hcp ruthenium, vacancy-assisted diffusion of substitutional Re on Ru sites, path: the lowest for long-range travel
functional: r2SCAN meta-GGA
remark: a rival form or path lies close; the same calculation in PBEsol missed its lab check
migration volume (positive if pressure raises the barrier): 2.7 Å³
slope of the migration barrier with tensile biaxial strain in the (001) plane: -89 meV/%
slope of the migration barrier with tensile strain under uniaxial stress along [100] (minimum over orientations): -61 meV/%
slope of the migration barrier with tensile strain under uniaxial stress along [100] (maximum over orientations): 24 meV/%

beta-silicon carbide, vacancy-assisted diffusion of substitutional O on C sites, path: the lowest for long-range travel, charge +2
functional: DFT (PBEsol)
remark: a rival form or path lies close; not checked against measurements
migration volume (positive if pressure raises the barrier): 4.1 Å³
slope of the migration barrier with tensile biaxial strain in the (001) plane (minimum over orientations): -185 meV/%
slope of the migration barrier with tensile biaxial strain in the (001) plane (maximum over orientations): -9 meV/%
slope of the migration barrier with tensile strain under uniaxial stress along [110] (minimum over orientations): -156 meV/%
slope of the migration barrier with tensile strain under uniaxial stress along [110] (maximum over orientations): 125 meV/%

HfZrO4 in Pc, Pt migration by the interstitial mechanism, an ordered alloy, path: the lowest for long-range travel along one line, charge 0
functional: r2SCAN meta-GGA
remark: a rival form or path lies close; not checked against measurements
migration volume (positive if pressure raises the barrier): 0.3 Å³
slope of the migration barrier with tensile biaxial strain in the (001) plane: -114 meV/%
slope of the migration barrier with tensile strain under uniaxial stress along [100]: -81 meV/%

wurtzite AlN in P63mc, Ge migration by the interstitial mechanism, path: the lowest for long-range travel within one plane, charge 0
functional: r2SCAN meta-GGA
remark: a rival form or path lies close; not checked against measurements
migration volume (positive if pressure raises the barrier): -0.3 Å³
slope of the migration barrier with tensile biaxial strain in the (001) plane: 30 meV/%
slope of the migration barrier with tensile strain under uniaxial stress along [100] (minimum over orientations): -83 meV/%
slope of the migration barrier with tensile strain under uniaxial stress along [100] (maximum over orientations): 197 meV/%

C54 TiSi2 in Fddd, Mn migration by the vacancy mechanism, path: the lowest for long-range travel along one line, on Ti's site, paired with a vacancy of Ti
functional: RPBE
remark: a rival form or path lies close; not checked against measurements
migration volume (positive if pressure raises the barrier): 10.0 Å³
slope of the migration barrier with tensile biaxial strain in the (001) plane: -139 meV/%
slope of the migration barrier with tensile strain under uniaxial stress along [100]: -66 meV/%

MnP-type NiSi in Pnma, Pd migration by the vacancy mechanism, path: the lowest for long-range travel, on Ni's site, paired with a vacancy of Ni
functional: RPBE
remark: a rival form or path lies close; not checked against measurements
migration volume (positive if pressure raises the barrier): 5.2 Å³
slope of the migration barrier with tensile biaxial strain in the (001) plane: -17 meV/%
slope of the migration barrier with tensile strain under uniaxial stress along [100]: 23 meV/%

zinc-blende gallium arsenide, interstitial Ti diffusion, path: the lowest for long-range travel, charge +2
functional: r2SCAN meta-GGA
remark: this method missed its lab check
migration volume (positive if pressure raises the barrier): 10.6 Å³
slope of the migration barrier with tensile biaxial strain in the (001) plane (minimum over orientations): -68 meV/%
slope of the migration barrier with tensile biaxial strain in the (001) plane (maximum over orientations): -48 meV/%
slope of the migration barrier with tensile strain under uniaxial stress along [110] (minimum over orientations): -44 meV/%
slope of the migration barrier with tensile strain under uniaxial stress along [110] (maximum over orientations): -16 meV/%

hexagonal germania, vacancy-assisted diffusion of substitutional Cl on O sites, path: the lowest for long-range travel along one line, charge +1
functional: HSE06 hybrid DFT
remark: a rival form or path lies close; not checked against measurements
migration volume (positive if pressure raises the barrier): -2.8 Å³
slope of the migration barrier with tensile biaxial strain in the (001) plane: -18 meV/%
slope of the migration barrier with tensile strain under uniaxial stress along [100] (minimum over orientations): -10 meV/%
slope of the migration barrier with tensile strain under uniaxial stress along [100] (maximum over orientations): 0 meV/%

diamond cubic silicon, interstitial Au diffusion, path: the lowest for long-range travel, charge +1
functional: DFT (PBEsol)
remark: the same calculation in r2SCAN missed its lab check
migration volume (positive if pressure raises the barrier): -3.5 Å³
slope of the migration barrier with tensile biaxial strain in the (001) plane: 25 meV/%
slope of the migration barrier with tensile strain under uniaxial stress along [110] (minimum over orientations): 6 meV/%
slope of the migration barrier with tensile strain under uniaxial stress along [110] (maximum over orientations): 17 meV/%

hcp titanium, vacancy-assisted diffusion of substitutional Si on Ti sites, path: the lowest for long-range travel within one plane
functional: RPBE
remark: a rival form or path lies close; the same calculation in PBEsol missed its lab check
migration volume (positive if pressure raises the barrier): 3.7 Å³
slope of the migration barrier with tensile biaxial strain in the (001) plane: -79 meV/%
slope of the migration barrier with tensile strain under uniaxial stress along [100] (minimum over orientations): -55 meV/%
slope of the migration barrier with tensile strain under uniaxial stress along [100] (maximum over orientations): 38 meV/%

cubic scandia in Ia3̄, No. 206, vacancy-assisted diffusion of substitutional N on O sites, path: the lowest for long-range travel, charge +1
functional: DFT (PBEsol)
remark: a rival form or path lies close; not checked against measurements
migration volume (positive if pressure raises the barrier): 3.9 Å³
slope of the migration barrier with tensile biaxial strain in the (001) plane (minimum over orientations): -135 meV/%
slope of the migration barrier with tensile biaxial strain in the (001) plane (maximum over orientations): 13 meV/%
slope of the migration barrier with tensile strain under uniaxial stress along [110] (minimum over orientations): -90 meV/%
slope of the migration barrier with tensile strain under uniaxial stress along [110] (maximum over orientations): 19 meV/%

face-centered cubic rhodium metal, vacancy-assisted diffusion of substitutional Ta on Rh sites, path: the lowest for long-range travel
functional: r2SCAN meta-GGA
remark: a rival form or path lies close; the same calculation in PBEsol missed its lab check
migration volume (positive if pressure raises the barrier): 3.0 Å³
slope of the migration barrier with tensile biaxial strain in the (111) plane (minimum over orientations): -99 meV/%
slope of the migration barrier with tensile biaxial strain in the (111) plane (maximum over orientations): -53 meV/%
slope of the migration barrier with tensile strain under uniaxial stress along [100] (minimum over orientations): -132 meV/%
slope of the migration barrier with tensile strain under uniaxial stress along [100] (maximum over orientations): 50 meV/%

bcc iron in Im3̄m, No. 229, vacancy-mediated Fe self-diffusion, path: a nearest-neighbour hop
functional: DFT (PBEsol)
remark: the same calculation in RPBE missed its lab check
migration volume (positive if pressure raises the barrier): -0.1 Å³
slope of the migration barrier with tensile biaxial strain in the (110) plane (minimum over orientations): -29 meV/%
slope of the migration barrier with tensile biaxial strain in the (110) plane (maximum over orientations): 32 meV/%
slope of the migration barrier with tensile strain under uniaxial stress along [100]: 0 meV/%

ferroelectric orthorhombic hafnia, interstitial Pd diffusion, path: the lowest for long-range travel along one line, charge +2
functional: DFT (PBEsol)
remark: a rival form or path lies close; not checked against measurements
migration volume (positive if pressure raises the barrier): 5.8 Å³
slope of the migration barrier with tensile biaxial strain in the (001) plane: -53 meV/%
slope of the migration barrier with tensile strain under uniaxial stress along [100]: -27 meV/%

C in Fd-3m, He migration by the interstitial mechanism, path: the lowest for long-range travel, charge 0
functional: HSE06 hybrid DFT
remark: the same calculation in r2SCAN missed its lab check
migration volume (positive if pressure raises the barrier): 1.0 Å³
slope of the migration barrier with tensile biaxial strain in the (001) plane: -53 meV/%
slope of the migration barrier with tensile strain under uniaxial stress along [110] (minimum over orientations): -108 meV/%
slope of the migration barrier with tensile strain under uniaxial stress along [110] (maximum over orientations): 56 meV/%

niobium (Nb) in Im3̄m, No. 229, interstitial B diffusion, path: the lowest for long-range travel
functional: RPBE
remark: an unconfirmed saddle; the same calculation in PBEsol missed its lab check
migration volume (positive if pressure raises the barrier): 0.3 Å³
slope of the migration barrier with tensile biaxial strain in the (110) plane (minimum over orientations): -45 meV/%
slope of the migration barrier with tensile biaxial strain in the (110) plane (maximum over orientations): 84 meV/%
slope of the migration barrier with tensile strain under uniaxial stress along [100] (minimum over orientations): -48 meV/%
slope of the migration barrier with tensile strain under uniaxial stress along [100] (maximum over orientations): 93 meV/%

fcc copper, vacancy-mediated Cu self-diffusion, path: a nearest-neighbour hop
functional: RPBE
remark: the same calculation in PBEsol missed its lab check
migration volume (positive if pressure raises the barrier): 1.9 Å³
slope of the migration barrier with tensile biaxial strain in the (111) plane (minimum over orientations): -22 meV/%
slope of the migration barrier with tensile biaxial strain in the (111) plane (maximum over orientations): -16 meV/%
slope of the migration barrier with tensile strain under uniaxial stress along [100] (minimum over orientations): -51 meV/%
slope of the migration barrier with tensile strain under uniaxial stress along [100] (maximum over orientations): 22 meV/%

fcc aluminum, interstitial He diffusion, path: the lowest for long-range travel
functional: RPBE
remark: a rival form or path lies close; the same calculation in PBEsol missed its lab check
migration volume (positive if pressure raises the barrier): 2.2 Å³
slope of the migration barrier with tensile biaxial strain in the (111) plane (minimum over orientations): -67 meV/%
slope of the migration barrier with tensile biaxial strain in the (111) plane (maximum over orientations): 7 meV/%
slope of the migration barrier with tensile strain under uniaxial stress along [100]: -3 meV/%

diamond-cubic germanium, interstitial F diffusion, path: the lowest for long-range travel, charge -1
functional: r2SCAN meta-GGA
remark: this method missed its lab check
migration volume (positive if pressure raises the barrier): 2.6 Å³
slope of the migration barrier with tensile biaxial strain in the (001) plane: -15 meV/%
slope of the migration barrier with tensile strain under uniaxial stress along [110] (minimum over orientations): -40 meV/%
slope of the migration barrier with tensile strain under uniaxial stress along [110] (maximum over orientations): 25 meV/%

alpha-quartz SiO2 in P3221, Au migration by the interstitial mechanism, path: the lowest for long-range travel along one line, charge +1
functional: DFT (PBEsol)
remark: a rival form or path lies close; not checked against measurements
migration volume (positive if pressure raises the barrier): 6.1 Å³
slope of the migration barrier with tensile biaxial strain in the (001) plane: -25 meV/%
slope of the migration barrier with tensile strain under uniaxial stress along [100] (minimum over orientations): -46 meV/%
slope of the migration barrier with tensile strain under uniaxial stress along [100] (maximum over orientations): 23 meV/%

rutile tin dioxide, interstitial In diffusion, path: the lowest for long-range travel along one line, charge +3
functional: DFT (PBEsol)
remark: a rival form or path lies close; not checked against measurements
migration volume (positive if pressure raises the barrier): 0.2 Å³
slope of the migration barrier with tensile biaxial strain in the (001) plane: -16 meV/%
slope of the migration barrier with tensile strain under uniaxial stress along [100]: -3 meV/%

θ-tantalum nitride in P6̄m2, No. 187, vacancy-assisted diffusion of substitutional F on N sites, path: the lowest for long-range travel within one plane
functional: DFT (PBEsol)
remark: a rival form or path lies close; a doubtful electronic state; not checked against measurements
migration volume (positive if pressure raises the barrier): 2.4 Å³
slope of the migration barrier with tensile biaxial strain in the (001) plane: -31 meV/%
slope of the migration barrier with tensile strain under uniaxial stress along [100] (minimum over orientations): -39 meV/%
slope of the migration barrier with tensile strain under uniaxial stress along [100] (maximum over orientations): 46 meV/%

body-centered cubic molybdenum, vacancy-assisted diffusion of substitutional Re on Mo sites, path: the lowest for long-range travel
functional: DFT (PBEsol)
remark: a rival form or path lies close; this method missed its lab check
migration volume (positive if pressure raises the barrier): -0.1 Å³
slope of the migration barrier with tensile biaxial strain in the (110) plane (minimum over orientations): -25 meV/%
slope of the migration barrier with tensile biaxial strain in the (110) plane (maximum over orientations): 29 meV/%
slope of the migration barrier with tensile strain under uniaxial stress along [100]: 1 meV/%

bixbyite In2O3 in Ia-3, B migration by the interstitial mechanism, path: the lowest for long-range travel, charge +3
functional: HSE06 hybrid DFT
remark: a rival form or path lies close; not checked against measurements
migration volume (positive if pressure raises the barrier): -1.2 Å³
slope of the migration barrier with tensile biaxial strain in the (001) plane (minimum over orientations): -85 meV/%
slope of the migration barrier with tensile biaxial strain in the (001) plane (maximum over orientations): 81 meV/%
slope of the migration barrier with tensile strain under uniaxial stress along [110] (minimum over orientations): -51 meV/%
slope of the migration barrier with tensile strain under uniaxial stress along [110] (maximum over orientations): 106 meV/%

monoclinic gallium(III) oxide, interstitial Ti diffusion, path: the lowest for long-range travel along one line, charge +4
functional: DFT (PBEsol)
remark: a rival form or path lies close; not checked against measurements
migration volume (positive if pressure raises the barrier): 2.0 Å³
slope of the migration barrier with tensile biaxial strain in the (001) plane: -205 meV/%
slope of the migration barrier with tensile strain under uniaxial stress along [100]: 50 meV/%

CuAu-type In₀.₅Ga₀.₅As, interstitial H diffusion, an ordered alloy, path: the lowest for long-range travel along one line, charge +1
functional: HSE06 hybrid DFT
remark: a rival form or path lies close; not checked against measurements
migration volume (positive if pressure raises the barrier): -9.0 Å³
slope of the migration barrier with tensile biaxial strain in the (001) plane: 88 meV/%
slope of the migration barrier with tensile strain under uniaxial stress along [100] of the tetragonal cell (minimum over orientations): 8 meV/%
slope of the migration barrier with tensile strain under uniaxial stress along [100] of the tetragonal cell (maximum over orientations): 78 meV/%

β-silicon nitride, interstitial Be diffusion, path: the lowest for long-range travel along one line, charge +2
functional: r2SCAN meta-GGA
remark: a rival form or path lies close; not checked against measurements
migration volume (positive if pressure raises the barrier): -3.7 Å³
slope of the migration barrier with tensile biaxial strain in the (001) plane: 52 meV/%
slope of the migration barrier with tensile strain under uniaxial stress along [100] (minimum over orientations): -26 meV/%
slope of the migration barrier with tensile strain under uniaxial stress along [100] (maximum over orientations): 79 meV/%

hcp cobalt, vacancy-assisted diffusion of substitutional Zn on Co sites, path: the lowest for long-range travel within one plane
functional: DFT (PBEsol)
remark: a rival form or path lies close; the same calculation in RPBE missed its lab check
migration volume (positive if pressure raises the barrier): 1.3 Å³
slope of the migration barrier with tensile biaxial strain in the (001) plane: -54 meV/%
slope of the migration barrier with tensile strain under uniaxial stress along [100] (minimum over orientations): -46 meV/%
slope of the migration barrier with tensile strain under uniaxial stress along [100] (maximum over orientations): 38 meV/%

wurtzite gallium nitride in P6₃mc, No. 186, vacancy-assisted diffusion of substitutional Be on Ga sites, path: the lowest for long-range travel within one plane, charge -4
functional: DFT (PBEsol)
remark: the pair may not be bound; a rival form or path lies close; not checked against measurements
migration volume (positive if pressure raises the barrier): 6.0 Å³
slope of the migration barrier with tensile biaxial strain in the (001) plane: -160 meV/%
slope of the migration barrier with tensile strain under uniaxial stress along [100] (minimum over orientations): -72 meV/%
slope of the migration barrier with tensile strain under uniaxial stress along [100] (maximum over orientations): -45 meV/%

rhombohedral LAO in R3̄c, No. 167, vacancy-assisted diffusion of substitutional N on O sites, path: the lowest for long-range travel, charge +1
functional: DFT (PBEsol)
remark: rough, as the host's stress is far from linear; a rival form or path lies close; an unconfirmed saddle; not checked against measurements
migration volume (positive if pressure raises the barrier): 3.6 Å³
slope of the migration barrier with tensile biaxial strain in the (001) plane: -59 meV/%
slope of the migration barrier with tensile strain under uniaxial stress along [100] (minimum over orientations): -87 meV/%
slope of the migration barrier with tensile strain under uniaxial stress along [100] (maximum over orientations): 43 meV/%

θ-aluminum oxide in C2/m, No. 12, interstitial As diffusion, path: the lowest for long-range travel along one line, charge -1
functional: DFT (PBEsol)
remark: a rival form or path lies close; not checked against measurements
migration volume (positive if pressure raises the barrier): -4.4 Å³
slope of the migration barrier with tensile biaxial strain in the (001) plane: 167 meV/%
slope of the migration barrier with tensile strain under uniaxial stress along [100]: 49 meV/%

magnesium oxide (MgO) in Fm3̄m, No. 225, vacancy-assisted diffusion of substitutional Ga on Mg sites, path: the lowest for long-range travel, charge -1
functional: DFT (PBEsol)
remark: a rival form or path lies close; not checked against measurements
migration volume (positive if pressure raises the barrier): 4.0 Å³
slope of the migration barrier with tensile biaxial strain in the (001) plane (minimum over orientations): -116 meV/%
slope of the migration barrier with tensile biaxial strain in the (001) plane (maximum over orientations): -21 meV/%
slope of the migration barrier with tensile strain under uniaxial stress along [110] (minimum over orientations): -140 meV/%
slope of the migration barrier with tensile strain under uniaxial stress along [110] (maximum over orientations): 31 meV/%